First-principles data

Calculations on hexagonal Ho (0001) on a monoclinic Ta<sub>6</sub>S (10-1) substrate with r²SCAN+rVV10 yield a work of separation (WoS) of 3.06 J/m^2, a shortest distance across the interface of 2.57 Å and a contact potential difference V<sub>CPD</sub> of -0.41 eV.
With r²SCAN+rVV10, we obtain for cubic DyH<sub>2</sub> (111) on a trigonal Sb<sub>2</sub>Te (0001) substrate a work of separation (WoS) of 0.96 J/m^2, a shortest distance across the interface of 3.06 Å and a contact potential difference V<sub>CPD</sub> of -1.51 eV.
With r²SCAN+rVV10, we obtain for hexagonal MoSe<sub>2</sub> (0001) on a cubic CdS (110) substrate a work of separation (WoS) of 0.27 J/m^2, a shortest distance across the interface of 3.39 Å and a dipole-induced potential shift at the interface of -0.23 eV.
With r²SCAN+rVV10, we obtain for P63mc CuI(10-10) on P-3m1 PtS2(0001) a work of separation (WoS) of 0.18 J/m^2, a shortest distance across the interface of 2.22 Å and a dipole-induced potential shift at the interface of 0.04 eV.
With r²SCAN+rVV10, we obtain for hexagonal WC (10-10) on a cubic SrS (100) substrate (remark: this method failed a lab check: work of separation) a work of separation (WoS) of 0.86 J/m^2.
Calculations on P4/nmm TaMoN(001) on P41212 Ti5Si4(001) with r²SCAN+rVV10 yield a work of separation (WoS) of 2.44 J/m^2, a shortest distance across the interface of 2.00 Å and a contact potential difference V<sub>CPD</sub> of -0.98 eV.
With r²SCAN+rVV10, we obtain for cubic BP (110) on a hexagonal AcCl<sub>3</sub> (11-20) substrate a work of separation (WoS) of 0.27 J/m^2, a shortest distance across the interface of 1.94 Å and a dipole-induced potential shift at the interface of 0.37 eV.
With r²SCAN+rVV10, we obtain for P-6m2 WN(10-10) on F-43m BAs(110) (remark: this method failed a lab check: work of separation) a work of separation (WoS) of 1.00 J/m^2.